Sc12SbAsSe10 (space group C2/m); DFT-PBEsol; calculated energy band gap 0.00 eV
Cs2InBr3Cl2 (space group Cm); SG4 (remark: doubtful); hole eff. mass (directional harmonic avg.) 1.772 m_0
Y2RuAgC (space group P4/mmm), Cu substituting for Ag, 1 in 6; GAM (remark: doubtful: it includes the strain energy of another functional's geometry); substitution energy 0.18 eV
silver aluminum telluride (AgAlTe2) (space group Pmn2_1), (010) surface plane, 8.8-Å-thick slab; DFT-HSE06; calculated minimum direct energy gap 1.321 eV; vs observed: bulk AgAlTe2 (I-42d): band gap = 2.27 eV
Zn3SeTe2 (space group Cc), (010) surface, 18.8 Å film; r2SCAN+D4; ionization energy 5.49 eV
TiTa4W5 (space group P4/mmm), (101) surface plane, 9.4-Å-thick slab; SG4 (remark: doubtful: it includes the strain energy of another functional's geometry); surface energy per unit area 3.60 J/m²
Mg2Pd4Sn3, (001) film, about 9 Å thick ({0001} on the underlying hexagonal axes); DFT-HSE06; density of states within about 0.2 eV of the Fermi energy 0.580 states/eV per atom
HfTi2MoN4 (space group P2/m); DFT-r2SCAN (remark: doubtful: the cell and its end members may not have kept one structure); Ti3MoN4–Hf3MoN4 mixing energy (R-3m endmembers as reference) 5.731 meV/atom
LaAgZn2 (space group Fm-3m), Al substituting for Zn (Al_Zn), 1 in every 16 substituted; DFT-r2SCAN; substitution energy 0.04 eV
Sc4SeS3 (space group Cmmm); HISS; density of states within about 0.4 eV of the Fermi energy 0.373 states/eV per atom
manganese (Mn) (space group Fm-3m), substitutional Cr impurity (Cr_Mn), 1 in every 27 substituted; SOGGA; density of states within about 0.4 eV of the Fermi energy 1.448 states/eV per atom
PtSi (space group I4/mcm), (100) surface, 8.2 Å film; AM05; density of states within about 0.2 eV of the Fermi energy 0.357 states/eV per atom
Sc2C3N6 (space group C2/m); LMBJ; calculated widest DOS gap near the Fermi level E_F 2.867 eV; calculated HOMO-LUMO gap 2.867 eV
BaSrAgBi (space group F-43m), (110) surface plane, 11.5-Å-thick slab; DFT-HSE06; calculated minimum direct energy gap 0.511 eV
RuCuZn2 (space group P4/mmm), neutral Ru vacancy, 32-atom cell; DFT-r2SCAN; mean radial displacement of the defect's first coordination shell (positive outward) -0.040 Å; maximum atomic displacement in the host lattice 0.089 Å
HgAs2 (space group P-3m1); DFT-PBEsol; cell volume per atom 22.4 Å³ per atom